Formula	Symmetry	Method	Remark	Result
LuNiSb(110)/Cu2O(110) heterostructure	-	r2SCAN+rVV10 with HSE06 band edges	-	E_v(LuNiSb) - E_v(Cu2O) 1.57 eV; E_c(LuNiSb) - E_c(Cu2O) -0.0373 eV
PtGe2 in contact with CdZnTe2(110)	-	r2SCAN with HSE06 band edges	this method failed a lab check: a barrier's change between two contacts on one III–V crystal; this method failed a lab check: a barrier's change between two nitrides or other such compounds on Si or Ge	n-type Schottky barrier height 0.727 eV; p-type Schottky barrier height 0.750 eV
P63/mmc Zr(10-10) on F-43m CdTe(110)	-	r2SCAN+rVV10	-	minimum interfacial distance 2.76 Å; interface dipole (ID) -0.374 eV
CoSn(0001)/rhombohedral Al2O3(01-12) stack	-	r2SCAN+rVV10	this method failed a lab check: work of separation	interfacial work of separation 1.39 J/m²
Au(111)/Sr2GeSe4(100) stack	-	r2SCAN+rVV10	-	minimum interfacial distance 2.68 Å; interface dipole (ID) 1.73 eV
Tb on SiGe(001)	-	r2SCAN meta-GGA	-	interfacial energy per unit area (γ_int) -2.17 J/m²
PdGe in contact with Ge(110)	-	r2SCAN meta-GGA	-	interfacial energy per unit area (γ_int) 0.921 J/m²
La3BiO6	Ia-3	HSE06 hybrid DFT	-	computed smallest direct band-gap energy E_g,dir 3.65 eV
Sn(100) on a Cu3TaTe4(110) substrate	-	r2SCAN+rVV10 with HSE06 band edges	this method failed a lab check: a barrier's change between two metals on one substrate	n-type Schottky barrier height 0.935 eV; p-type Schottky barrier height 0.698 eV
Fm-3m Cu(111) on P63/mmc Tc(0001)	-	r2SCAN+rVV10	-	interfacial work of separation 3.80 J/m²; minimum interfacial distance 2.51 Å; contact potential difference Φ(Cu) − Φ(Tc) 0.346 eV
Sb2Te2Se(0001)/SrV2O6(100) stack	-	r2SCAN+rVV10	-	interfacial work of separation 0.163 J/m²; minimum interfacial distance 2.88 Å; interface dipole (ID) -1.42 eV
Sr2ZnN2(001)/Sr3BiN(100) stack	-	r2SCAN+rVV10	-	interfacial work of separation 0.824 J/m²; minimum interfacial distance 2.48 Å; interface dipole (ID) -0.596 eV